Crystal, System, Theory, Remark, Segregation energy from its most stable site in bulk W (negative if bound) (most stable site) [eV]
Al at the Σ5 (310)[001] symmetric tilt grain boundary in bcc W, 1.26 solute atoms per nm², RPBE, the same calculation in r2SCAN missed its lab check, -0.36